Crystal	Symmetry	Functional	Remark	Result
Cd5HgS2Se4	P1	Stillinger-Weber (force field)	-	shear modulus (Hill average) 31.64 GPa; Young's modulus (Hill average) 79.93 GPa; highest zone-centre vibration of the computed cell 353.9 cm⁻¹; energy of mixing from Cd3SSe2 and Hg3SSe2 in the Cc structure -0.939 meV/atom; Poisson's ratio (Hill average) 0.263; longitudinal speed of sound in a polycrystal 4.082 km/s
AlCoNiPt	R3m, no. 160	EAM (force field)	doubtful: it relaxed to a cell whose proportions differ from the given one's by over 8%	shear modulus (Hill average) 49.44 GPa; Young's modulus (Hill average) 134.3 GPa; elastic constant C11 239.8 GPa; elastic constant C12 132.4 GPa; elastic constant C13 112.0 GPa; elastic constant C33 231.6 GPa
Li3MgRh4Zn4	Cm	PET-MAD-S 1.6 (machine-learned potential)	-	shear modulus (Hill average) 39.69 GPa; Young's modulus (Hill average) 105.8 GPa; highest zone-centre vibration of the computed cell 434.3 cm⁻¹; energy of mixing from MgRhZn and LiRhZn in the Amm2 structure 14.97 meV/atom; Poisson's ratio (Hill average) 0.334; longitudinal speed of sound in a polycrystal 4.634 km/s
Co5Fe2Pd5	C2/m, no. 12	PET-OMat-S (machine-learned potential)	-	shear modulus (Hill average) 64.85 GPa; Young's modulus (Hill average) 169.0 GPa; highest zone-centre vibration of the computed cell 236.7 cm⁻¹; Poisson's ratio (Hill average) 0.303; longitudinal speed of sound in a polycrystal 4.815 km/s; transverse speed of sound in a polycrystal 2.558 km/s